DFT results

[rVV10+SOC] ordered Si0.5Ge0.5 (P3m1, #156), (0001)-plane biaxial strain: +4.5%: energy relative to the unstrained cell = 44.45 meV/atom, mean in-plane stress, positive in tension = 6.447 GPa
[DFT-HSE06] Ga5AlP2As4 (R3, #146): lattice constant a = 6.851 Å, lattice constant c = 19.55 Å, density = 4.623 g/cm³, mean distance to the nearest neighbour = 2.408 Å, shortest distance from P to its first shell of neighbours = 2.386 Å, longest distance from P to its first shell of neighbours = 2.391 Å